First-principles data

Within HSE06, Mg2YSbO6 (R3) (on the lattice of Mg2YBiO6) is found to have a mean nearest-neighbour distance of 2.043 Å and a mean distance between the antimony site and the 6 closest atoms of 2.012 Å.

Gd2CN2O2 (P-3m1) (+1.5% biaxial strain in the (0001) plane, other dimensions held) was studied in PBEsol, where its harmonic mean of the directional hole effective masses equals 2.682 mₑ, its max. atomic spin moment ms equals 6.859 Bohr magnetons, its E_strain equals 5.179 meV per atom and its average in-plane normal stress (+ tensile, − compressive) equals 3.748 GPa.